Calculations on W$_{2}$AuTmO$_{8}$ (space group P2/c) with HSE06 (remark: 4f moments left out) yield a net magnetic moment of 0.00 μB/atom.

With the RPA on formation and cohesion (on r²SCAN's orbitals), we obtain for Co$_{4}$Fe$_{3}$Ge (space group P4/mmm) a cohesive energy by the RPA of 4.31 eV per atom.

Calculations on CaZnOS (space group P63mc) with r2SCAN (remark: no self-trapped carrier was found) yield a hole self-trapping energy of 0.00 eV.

With HSE06, we obtain for Sc3InS6 (space group I41/amd) a formation energy of -1.78 eV/atom.

Calculations on AsTe2 (space group C2) with HSE06 yield a theoretical least direct gap of 0.29 eV.

With r2SCAN, we obtain for Ni5InAl4 (space group P4/mmm) a shear modulus of 70 GPa and a Young's modulus of 184 GPa.

Calculations on AgRuSc$_{2}$ (space group Fm$\bar{3}$m) with r²SCAN+rVV10 yield a net magnetic moment of 0.00 μB/atom.

With r²SCAN+rVV10, we obtain for TlHg$_{8}$ (space group I4/mmm) a theoretical band gap of 0.00 eV.

Calculations on the (2 1 0) facet of MoNb$_{2}$Hf (space group Fm$\bar{3}$m) with r2SCAN yield a surface energy of 2.27 J/m2.

With r²SCAN+rVV10, we obtain for InNaTe$_{2}$ (space group I$\bar{4}$2d) a density of 4.38 g/cm³, an energy above competing phases of 20 meV/atom and a cohesive energy of 2.89 eV/atom.

With r2SCAN, we obtain for Nb$_{2}$Ge (space group Pnma) a shear modulus of 101 GPa and a Young's modulus of 256 GPa.

Calculations on MnCaTeO$_{6}$ (space group P312) with r²SCAN+U yield a shear modulus of 61 GPa and a Young's modulus of 156 GPa.